DFT results

Task: estimate the GGA-PBEsol result for an isolated sheet of SnSe (in-plane εxx = εyy = +2%).
Answer: EA 3.59 eV

Task: estimate the GGA-PBEsol result for InAl7N8 (Pm) (lattice fixed to that of GaAl7N8).
Answer: average nearest-neighbor distance ⟨dNN⟩ 1.877 Å and average In-site bond length (4 nearest neighbors) 2.083 Å

Q: What does GGA-PBE give for CrV3O6 (R3)?
A: The density of states within about 0.2 eV of the Fermi energy is 1.036 states/eV per atom, the spin polarization ratio near the Fermi energy is 6.23 % and the maximum atom-resolved spin moment is 2.366 μB.

Q: What does LDA give for Zr2VWMn4 (R-3m)?
A: The density of states within about 0.2 eV of the Fermi energy is 0.629 states/eV per atom.